At the r2SCAN meta-GGA level, Zn4P2IBr (I-4) (remark: without LO-TO splitting) shows a top zone-centre optical mode of 410 cm^-1.